Calculated properties

1. Cs2MgSiTe4 in No. 121: r2SCAN+rVV10 net magnetization 0.0 μ_B/atom
2. Cu4GeS2F4 in No. 128: r2SCAN+rVV10 net magnetization 0.0 μ_B/atom
3. Bi4Cu8O4S7 in I4/mmm: r2SCAN+rVV10 net magnetization 0.0 μ_B/atom
4. NaLiNb2Te4 in No. 58: r2SCAN+rVV10 net magnetization 0.0 μ_B/atom
5. α-NbPt3: DFT-r2SCAN net magnetization 0.0 μ_B/atom
6. InGaN2 in No. 115: HSEsol net magnetization 0.0 μ_B/atom
7. Cs2InGaF6 in No. 1: DFT-r2SCAN net magnetization 0.0 μ_B/atom
8. MgZnSnGeN4 in No. 7: DFT-r2SCAN net magnetization 0.0 μ_B/atom
9. Mg2Ni3Ga in No. 166: DFT-r2SCAN net magnetization 0.0 μ_B/atom
10. Bi2SF4 in No. 166: r2SCAN+rVV10 net magnetization 0.0 μ_B/atom
11. Mg15ZnS16 in No. 229: DFT-r2SCAN net magnetization 0.0 μ_B/atom
12. In2GaN3 in No. 36: r2SCANh net magnetization 0.0 μ_B/atom
13. Ag2CdGeS4 in No. 33: DFT-r2SCAN net magnetization 0.0 μ_B/atom
14. LiYHf5Zr10O30 in No. 1: DFT-r2SCAN net magnetization 0.0 μ_B/atom
15. K2B5C4N3 in Amm2: r2SCAN+rVV10 net magnetization 0.0 μ_B/atom
16. Cs2Cd2AsI3 in P-4m2: r2SCAN+rVV10 net magnetization 0.0 μ_B/atom
17. Sc2Te3 in R-3: DFT-r2SCAN net magnetization 0.0 μ_B/atom
18. sodalite-type Ca4Al6O13: DFT-r2SCAN net magnetization 0.0 μ_B/atom
19. Co8Pt16BP3 in P4/mmm: DFT-r2SCAN net magnetization 0.7 μ_B/atom
20. Tm13Te20 in P2/m: r2SCAN+rVV10 (remark: 4f moments left out) net magnetization 0.0 μ_B/atom
21. Ba5YO6 in C2/m: r2SCAN+rVV10 net magnetization 0.0 μ_B/atom
22. Ti2AlGeSbTe in No. 115: DFT-r2SCAN net magnetization 0.0 μ_B/atom
23. Mg3CdSe4 in No. 121: r2SCAN+rVV10 net magnetization 0.0 μ_B/atom
24. Zr2ON2 in No. 62: DFT-PBEsol net magnetization 0.0 μ_B/atom